Calculated properties

* α-Al2O3 (space group R-3c, rhombohedral), H–H defect pair (H_{i}–H_{i}), charge -1, spin 1/2, about C1 symmetry, nucleus: O with 4 Al at 1.86 to 1.98 Å and 1 H at 2.04 Å, 2.04 Å from the atom with the most spin: r2SCAN on HSE06 geometries (remark: this charge is never the stable one) quadrupole coupling eQVzz/h of ¹⁷O 2.16 MHz, net spin on the atom (in its Voronoi cell) 0.051 electrons
* low quartz (SiO2), As-on-Si substitution, charge 0, spin 1/2, about C2 symmetry, nucleus: O with 2 Si at 1.61 to 1.62 Å, 4.17 Å from the atom with the most spin, mean of 2 alike: r2SCAN on HSE06 geometries (remark: this charge is never the stable one) quadrupole coupling eQVzz/h of ¹⁷O -4.75 MHz, net spin on the atom (in its Voronoi cell) 0.016 electrons
* monoclinic HfO2 (space group P21/c, monoclinic), N–N defect pair (N_{i}–N_{i}), charge +1, spin 1/2, about C1 symmetry, nucleus: O with 3 Hf at 2.04 to 2.12 Å, 2.53 Å from the atom with the most spin: HSE06 (remark: this charge is never the stable one; the sign means little, as η is near 1) quadrupole coupling eQVzz/h of ¹⁷O -0.95 MHz, field-gradient asymmetry η 0.90